First-principles data

Task: estimate the HSEsol result for SnHgCu2Te3Se (space group Cm).
Answer: calculated band gap Eg 0.3 eV

Q: What does DFT-r2SCAN give for Ti2TcCo (space group Fm-3m)?
A: The calculated band gap Eg is 0.0 eV.

Task: estimate the DFT-r2SCAN result for LuMn6Sn4Ge2 (space group P6/mmm).
Answer: calculated band gap Eg 0.0 eV

Q: What does r2SCAN0 give for PtYF7 (space group P21)?
A: The calculated band gap Eg is 5.9 eV.

Q: What does DFT-r2SCAN give for Bi2Cd (space group Pnnm)?
A: The calculated band gap Eg is 0.0 eV.

Task: estimate the DD-RSH-CAM with spin-orbit coupling result for Na3GeTaSi3O12 (space group Cc).
Answer: calculated band gap Eg 8.1 eV

Task: estimate the DFT-HSE06 result for MgLi2GeTe4 (space group I-4).
Answer: calculated band gap Eg 1.9 eV

Task: estimate the DFT-HSE06 result for Al2SbP (space group I-42d).
Answer: calculated band gap Eg 1.8 eV

Q: What does DFT-r2SCAN give for Ni21Hf2B6 (space group Fm-3m)?
A: The calculated band gap Eg is 0.0 eV.

Q: What does r2SCAN+rVV10 give for Ba4KO5 (space group Immm)?
A: The calculated band gap Eg is 0.0 eV.

Task: estimate the DD-r2SCANH with spin-orbit coupling result for Ta3YO9 (space group P21/m).
Answer: calculated band gap Eg 5.6 eV

Q: What does DFT-HSE06 give for MnN (space group F-43m)?
A: The calculated band gap Eg is 0.0 eV.

Q: What does DFT-HSE06 give for Ga2GeTe (space group P-4m2)?
A: The calculated band gap Eg is 0.9 eV.

Task: estimate the DFT-HSE06 result for Zn3Rb2O4 (space group C2/c).
Answer: calculated band gap Eg 3.1 eV

Q: What does an optimally tuned hybrid with spin-orbit coupling give for Cu2MgSiSe4 (space group Pmn21)?
A: The calculated band gap Eg is 2.4 eV.

Q: What does DFT-HSE06 give for AgMg2AlS4 (space group I-42m)?
A: The calculated band gap Eg is 3.6 eV.